Compound & Space group & Case & Theory & Result \\
\hline
BaSrPt2Pb6 & Amm2 & - & DFT-r2SCAN & cell length a 7.164 Å; b lattice parameter 7.199 Å; unit cell dimension c 11.52 Å; calculated density 10.39 g/cc; ⟨dNN⟩ 2.926 Å; average distance from Pt to its 5 nearest neighbors 2.763 Å \\
Hf6CuZn5 & C2/m & - & DFT-r2SCAN & cell length a 8.005 Å; b lattice parameter 13.89 Å; unit cell dimension c 4.633 Å \\
HfZrAg₂ & P4mm & Nb_{Zr}, with 10% niobium & DFT-r2SCAN & cell length a 3.445 Å; unit cell dimension c 6.581 Å; average distance from the dopant site to its 14 nearest neighbors 3.146 Å; volume change per atom -0.648 % \\
CaNiCN & - & slab model of the (100) surface, ~9 Å thick, indexed on the ordered crystal's axes & DFT-PBEsol & cell length a 3.424 Å; b lattice parameter 7.359 Å; ⟨dNN⟩ 1.754 Å; thickness excluding van der Waals radii 6.927 Å \\